{"formula": "single Ir impurity in hydrogenated a-SiC with 42% H", "case": "net charge +1, Fermi energy at midgap, cell average over ground-state sites", "xc": "r²SCAN+rVV10 on r²SCAN geometries", "remark": "not checked against measurements; the glass is a bond-switching model", "E_sol (ref. bulk Ir) [eV]": 1.68, "solution energy relative to an isolated Ir atom [eV]": -5.89}
{"formula": "low-density non-crystalline InGaZnO₄ (mass density 5.53 g/cm³)", "case": "O atom (bonded to 1 In, 1 Ga and 1 Zn; 2.77 Å from the defect) at an O vacancy with one H 3.2 Å away (charge -1; as H on metal; the missing O was bonded to 3 In and 1 Ga; the metals nearest to the vacant site are Zn at 1.4 Å, In at 1.8 Å, In at 2.3 Å, Ga at 3.0 Å and Ga at 3.5 Å)", "xc": "r2SCAN", "remark": "not checked against measurements; a learned potential made the glass; metals trap two of the electrons, and in HSE06 such forms are almost never as stable as charge +1; includes a lasting rearrangement of the glass; without the cell's charged background, about 0.2 eV higher per unit of positive charge; with the core hole its sign may differ", "initial-state O 1s core-level binding energy shift relative to the O average in the defect-free film [eV]": -0.43, "initial-state O 1s core-level binding energy shift relative to the same atom in the defect-free structure [eV]": 0.10}
{"formula": "the aqueous cleavage of the Si-O bond of Si-OH at a corner of the cage Si4O6, whose other corners bear H (a cluster model of SiO2) by OH⁻", "case": "3 further explicit waters, etchant at 1 mol/L, a second alternative to the lowest path found, associative path", "xc": "ωB97M-V/C-PCM//B3LYP-D4", "remark": "this method missed its lab check", "Gibbs energy of activation at 25 °C taken as the largest increase from the reactants or any preceding minimum [kJ/mol]": 64.6}
{"formula": "OH-terminated α-cristobalite SiO₂(101) with 4.9 OH nm⁻² as single silanols", "case": "reaction O-H* + AsCl3 → O-AsCl2* + HCl (first ligand exchange), cell area 1.63 nm²", "xc": "HSE06-D3(BJ)//r²SCAN+rVV10", "remark": "not checked against measurements", "initial-state adsorption energy ΔE_ads (negative if energetically favourable) [eV]": -0.64, "energy of the separated products relative to the separated reactants [eV]": 0.05, "reaction energy ΔE at the best site sampled, with reactants and products at infinite separation [eV]": -0.09, "reaction energy ΔEr before product desorption, referenced to the separated reactants [eV]": -0.26, "desorption energy of the gas-phase product [eV]": 0.31}
{"formula": "amorphous In-Zn oxide (In:Zn = 1:5)", "case": "Zn atom (neighbours O at 1.94, 1.97, 1.97 and 1.99 Å; nearest metal Zn at 2.76 Å; 2.33 Å from the defect) at interstitial H (charge +1; as a hydroxyl; nearest metals Zn at 2.3 Å, Zn at 2.3 Å, Zn at 2.6 Å, Zn at 2.6 Å and Zn at 2.7 Å)", "xc": "r2SCAN", "remark": "such values missed their lab check; a learned potential made the glass", "⁶⁷Zn NMR quadrupolar coupling parameter C_Q [MHz]": 13.3, "EFG tensor asymmetry": 0.63}
{"formula": "bare CoSi2(111), ending in a Si-Co-Si trilayer", "case": "C atom (in C2H6N; bonded to 3 H and N; one of 2 alike) of reacted Ta(NMe2)5 (split into C8H24N4Ta (on Co and Si) and C2H6N (on Si)), coverage 0.91 per nm²", "xc": "r²SCAN ΔSCF on r²SCAN+rVV10 geometries", "remark": "not checked against measurements; other products may be lower", "C 1s binding energy plus the adsorbate-free surface's work function, minus the 1s binding energy of C bonded to 3 H and N in gas-phase Ta(NMe2)5 [eV]": -0.15}
{"formula": "Ga vacancy near the interface of coherently strained Al₀.₅Ga₀.₅N on GaN(0001)", "case": "1.0-Å depth in GaN relative to interface 1, (0001) (Ga-polar) GaN face adjoining Al₀.₅Ga₀.₅N, bonded to 4 N atoms", "xc": "TASK", "remark": "one site in one model; the defect moves or rebonds away from this site; a broken-symmetry spin state; the same calculation in HSE06 missed its lab check", "U_eff = E(q+1) + E(q−1) − 2E(q) at q = +1 [eV]": 0.39}
{"formula": "the reaction Ru(cymene)(chd)(g) → Ru(s) + cymene(g) + C6H6(g) + H2(g)", "case": "chd: 1,3-cyclohexadiene, cymene: p-cymene", "xc": "optB88-vdW//rev-vdW-DF2", "remark": "this method missed its lab check, putting depositions too far uphill", "reaction energy from total electronic energies [eV]": -1.01, "thermodynamic driving force as ΔG of reaction at 200 °C, each gas at 1 bar [eV]": -2.74, "thermodynamic driving force as ΔG of reaction at 300 °C, each gas at 1 bar [eV]": -3.05, "thermodynamic driving force as ΔG of reaction at 400 °C, each gas at 1 bar [eV]": -3.36}
{"formula": "Si–O bond-breaking reaction of the SiO₂ model cluster Si(OSiH₃)₃-OSiH₃ with HF and HCl in water", "case": "3 extra explicit H2O, [preassociated etchant] = 1 M, associative mechanism", "xc": "ωB97M-V/SMD//B3LYP-D4", "remark": "this method missed its lab check; the change with temperature is unreliable", "Gibbs energy of activation at 80 °C taken as the largest increase from the reactants or any preceding minimum [kJ/mol]": 79.6, "log10 of the per-bond transition state theory rate in s⁻¹ at 80 °C with 1 M preformed etchant complex": 1.1}
{"formula": "amorphous ZrSiO4", "case": "reaction Zr-O + NH3 → Zr-NH2 + H-O of one molecule with one Zr-O bond, at one 2.24 Å bond picked as typical, with the attacked Zr bonded to 6 O, and the leaving O to 1 Si and 2 Zr at angles of 106° and 129° to the bond, before the molecule comes", "xc": "r²SCAN+rVV10", "remark": "a learned potential made the glass", "net charge on the attacked Zr by Bader partitioning [e]": 2.66, "partial charge (Bader) on the leaving O [e]": -1.52}
{"formula": "baddeleyite-type HfO₂", "case": "W in an interstitial position (Wᵢ), total magnetic moment 0 μB for q = +2 and 1 μB for q = +1", "xc": "DD-r²SCAN", "remark": "a lower electronic state was found; such values missed their lab check", "PL band width W(0 K) for electron capture by the +2 state [eV]": 0.42}
{"formula": "additional O atom in a-Ni₅₅W₄₅", "case": "without quantum tunnelling, averaged across cells", "xc": "PBEsol + harmonic transition-state theory on rescaled r²SCAN geometries and vibrations", "remark": "not checked against measurements; the glass itself settled at a site, which makes this unsure; a cell of the glass isn't fully settled; the settled glass's own saddles weren't calculated, which makes the barrier unsure; a most stable site has a host atom moved to another place, and a lower one may have been missed; for H in metallic glasses such barriers are mostly above the measured ones; a learned potential made the glass; may be off by several orders of magnitude", "log10 diffusivity (m²/s, 25 °C)": -39.4, "log10 diffusivity (m²/s, 100 °C)": -32.9, "log10 diffusivity (m²/s, 400 °C)": -21.3}